DFT results

B2 RuAl in Pm-3m, +3% biaxial strain in the (001) plane, other dimensions held; CHGNet 0.3.0 (machine-learned potential); energy relative to the unstrained cell 29.50 meV/atom; mean in-plane stress, positive in tension 10.90 GPa